At the harmonic transition-state theory on RPBE//rev-vdW-DF2 level, the reaction CH3CH(CH3)CH(CH3)CH3* → CH3CH(CH3)C(CH3)CH3* + H* on Ru(0001) (remark: the reactant is unbound in this method, so this means little) shows a 200 °C forward rate constant, log10(k/s⁻¹) of -0.6, a 300 °C forward rate constant, log10(k/s⁻¹) of 1.6 and a 400 °C forward rate constant, log10(k/s⁻¹) of 3.2.
At the harmonic transition-state theory on rev-vdW-DF2 level, the elementary step NH3(ads) + Cl(ads) → NH2(ads) + HCl(ads) on the Si-terminated (10-12) surface of NbSi2 (remark: this method missed its lab check on barriers) shows a base-10 logarithm of the per-site forward rate constant in s⁻¹ at 200 °C and unit coverages of 0.1, a base-10 logarithm of the per-site forward rate constant in s⁻¹ at 300 °C and unit coverages of 2.4, a base-10 logarithm of the per-site forward rate constant in s⁻¹ at 400 °C and unit coverages of 4.0 and a log10 k_b (s⁻¹ per site, unit coverages) at 300 °C of 7.6.
According to harmonic transition-state theory on optB88-vdW//rev-vdW-DF2, the reaction cyclo[CH2CHCHCHCHCH]* → C6H6* + H* on Ni(111) (remark: the same calculation in rev-vdW-DF2 missed its lab check on barriers) has a 200 °C forward rate constant, log10(k/s⁻¹) of 9.5, a 300 °C forward rate constant, log10(k/s⁻¹) of 10.1, a 400 °C forward rate constant, log10(k/s⁻¹) of 10.6 and a log10 k_b (s⁻¹ per site, unit coverages) at 300 °C of 3.6.
At the harmonic transition-state theory on optB88-vdW//rev-vdW-DF2 level, cyclo[C(CHCH3)CHCHCHCH]* → cyclo[C(CHCH2)CHCHCHCH]* + H* on Ir(111) (remark: the same calculation in rev-vdW-DF2 missed its lab check on barriers) shows a 200 °C forward rate constant, log10(k/s⁻¹) of 5.4, a 300 °C forward rate constant, log10(k/s⁻¹) of 6.7, a 400 °C forward rate constant, log10(k/s⁻¹) of 7.6, a log10 k_b (s⁻¹ per site, unit coverages) at 300 °C of 5.7 and a log10 of the reactive uptake coefficient per gas-surface collision at T = 300 °C of 0.0.
According to harmonic transition-state theory on rev-vdW-DF2, the reaction of adsorbed ScCp2Cl with adsorbed AlH2 to give adsorbed ScCp2 and adsorbed AlH2Cl on the Al/Sc-terminated (111) surface of Al3Sc (remark: this method missed its lab check on barriers) has a base-10 logarithm of the per-site forward rate constant in s⁻¹ at 200 °C and unit coverages of 6.4, a base-10 logarithm of the per-site forward rate constant in s⁻¹ at 300 °C and unit coverages of 7.5, a base-10 logarithm of the per-site forward rate constant in s⁻¹ at 400 °C and unit coverages of 8.3 and a log10 k_b (s⁻¹ per site, unit coverages) at 300 °C of 10.4.
According to harmonic transition-state theory on rev-vdW-DF2, the step in which adsorbed MoCl4 and adsorbed B react to give adsorbed MoCl3 and adsorbed BCl on Mo(110) (remark: this method missed its lab check on barriers; further bonds break past the saddle) has a base-10 logarithm of the per-site forward rate constant in s⁻¹ at 200 °C and unit coverages of 2.7, a base-10 logarithm of the per-site forward rate constant in s⁻¹ at 300 °C and unit coverages of 4.5, a base-10 logarithm of the per-site forward rate constant in s⁻¹ at 400 °C and unit coverages of 5.8 and a log10 k_b (s⁻¹ per site, unit coverages) at 300 °C of 11.9.
According to harmonic transition-state theory on rev-vdW-DF2, the reaction Al(CH3CH(CH2)CH3)2(Cp)* → Al(CH3CH(CH2)CH3)2* + (Cp)* on Al-terminated Al3Ta(110) (remark: this method missed its lab check on barriers; the barrier may be too low, as DFT didn't follow the whole path) has a 200 °C forward rate constant, log10(k/s⁻¹) of 11.5, a 300 °C forward rate constant, log10(k/s⁻¹) of 11.7, a 400 °C forward rate constant, log10(k/s⁻¹) of 11.9, a log10 k_b (s⁻¹ per site, unit coverages) at 300 °C of 4.6 and a log10 of the reactive uptake coefficient per gas-surface collision at T = 300 °C of 0.0.
According to harmonic transition-state theory on optB88-vdW//rev-vdW-DF2, the reaction MoO2(NH3)Br* → MoO2Br* + NH3* on Mo/N-terminated β-Mo2N(001) (remark: the same calculation in rev-vdW-DF2 missed its lab check on barriers) has a 200 °C forward rate constant, log10(k/s⁻¹) of 5.7, a 300 °C forward rate constant, log10(k/s⁻¹) of 6.9 and a 400 °C forward rate constant, log10(k/s⁻¹) of 7.8.
According to harmonic transition-state theory on optB88-vdW//rev-vdW-DF2, the reaction CH3C(C)C(CH)CH3* → CH3C(C)CCH3* + CH* on Ru/Si-terminated CsCl-type RuSi(110) (remark: the same calculation in rev-vdW-DF2 missed its lab check on barriers) has a 200 °C forward rate constant, log10(k/s⁻¹) of 0.3, a 300 °C forward rate constant, log10(k/s⁻¹) of 2.7, a 400 °C forward rate constant, log10(k/s⁻¹) of 4.3 and a log10 k_b (s⁻¹ per site, unit coverages) at 300 °C of 4.1.
At the harmonic transition-state theory on rev-vdW-DF2 level, the reaction Rh(MeCp)* + O* → Rh* + cyclo[C(CH3)(O)CHCHCHCH]* on Rh(111) (remark: this method missed its lab check on barriers; the saddle is only one stage's, and another may be higher; a much lower path may exist; DFT didn't follow the whole path) shows a base-10 logarithm of the per-site forward rate constant in s⁻¹ at 200 °C and unit coverages of -8.5, a base-10 logarithm of the per-site forward rate constant in s⁻¹ at 300 °C and unit coverages of -4.8, a base-10 logarithm of the per-site forward rate constant in s⁻¹ at 400 °C and unit coverages of -2.3 and a log10 k_b (s⁻¹ per site, unit coverages) at 300 °C of 6.0.
According to harmonic transition-state theory on optB88-vdW//rev-vdW-DF2, the bond scission of adsorbed CH3C(CH3)O that gives CH3CCH3* and O* on tungsten (110) (remark: the same calculation in rev-vdW-DF2 missed its lab check on barriers) has a 200 °C forward rate constant, log10(k/s⁻¹) of 11.6, a 300 °C forward rate constant, log10(k/s⁻¹) of 11.9, a 400 °C forward rate constant, log10(k/s⁻¹) of 12.1, a log10 k_b (s⁻¹ per site, unit coverages) at 300 °C of 1.7 and a log10 of the reactive uptake coefficient per gas-surface collision at T = 300 °C of 0.0.
According to harmonic transition-state theory on rev-vdW-DF2, the surface reaction SiH2Cl(a) → SiHCl(a) + H(a) on the Si termination of hexagonal MoSi2(10-11) (remark: this method missed its lab check on barriers; a pose with a barely broken bond is lower; no saddle, as the path falls straight to the products) has a 200 °C forward rate constant, log10(k/s⁻¹) of 12.1, a 300 °C forward rate constant, log10(k/s⁻¹) of 12.1 and a 400 °C forward rate constant, log10(k/s⁻¹) of 12.2.